crystal & system & theory & remark & ΔBE(Ga 2p) relative to the Ga mean in the defect-free film [eV] \\
\hline
am-InGaZnO₄ & Ga atom (with a share of the trapped electrons; neighbours O at 1.85, 1.86 and 1.93 Å; nearest metal Zn at 2.55 Å; 3.03 Å from the defect) at interstitial H (charge -1; as a hydroxyl; nearest metals Zn at 2.5 Å, Zn at 2.5 Å, Ga at 2.7 Å, In at 2.9 Å and Ga at 3.0 Å) & HSE06 ΔSCF on r2SCAN geometries & not checked against measurements; a learned potential made the glass; it may ionize in a larger cell; metals trap two of the electrons, and in HSE06 such forms are almost never as stable as charge +1; without the cell's charged background, about 0.2 eV higher per unit of positive charge & -1.12 \\